Computed values

r²SCAN+D3(BJ) predicts that ZrSn2Te6 [No. 164] has a formation energy of -0.44 eV per atom.
DFT (PBEsol) predicts that AuCuPdSn [No. 40] has a formation energy of -0.23 eV per atom.
DFT (PBEsol) gives Ru3RhNiAl5 [No. 99] a formation energy of -0.76 eV per atom.
HSE06 hybrid DFT gives K2VI5Br [No. 107] a formation energy of -1.16 eV per atom.
optB88-vdW gives GeSn3TeSe3 [No. 38] (remark: doubtful: it includes the strain energy of another functional's geometry) a formation energy of -0.40 eV per atom.
r2SCAN meta-GGA predicts that Ir2Te [No. 194] has a formation energy of 0.33 eV per atom.
r2SCAN meta-GGA gives Co3P (tricobalt phosphide) [No. 82] (remark: doubtful) a formation energy of -0.28 eV per atom.
WC predicts that PdCu5 [No. 189] (remark: doubtful: it includes the strain energy of another functional's geometry) has a formation energy of -0.04 eV per atom.
DFT-LDA predicts that NbMnCoPt [No. 47] has a formation energy of -0.34 eV per atom.
r2SCAN meta-GGA predicts that Sc2GeN [P63/mmc] has a formation energy of -1.46 eV per atom.
HSE06 hybrid DFT predicts that HfSnZnN [No. 63] (remark: doubtful: it includes the strain energy of another functional's geometry) has a formation energy of -0.23 eV per atom.
PET-OMat-S (machine-learned potential) predicts that ScNi2B2C (scandium nickel borocarbide) [No. 139] has a formation energy of -0.49 eV per atom.
r²SCAN+rVV10 predicts that ScMnGe [No. 129] (remark: doubtful: it includes the strain energy of another functional's geometry) has a formation energy of -0.70 eV per atom.
DFT (PBEsol) gives Co4PdAl5 [No. 123] a formation energy of -0.67 eV per atom.
SevenNet-0 (machine-learned potential) gives LaAu5 [F-43m] a formation energy of -0.53 eV per atom.
vdW-DF-cx predicts that Co3Pt4Cu [No. 123] (remark: doubtful: it includes the strain energy of another functional's geometry) has a formation energy of -0.09 eV per atom.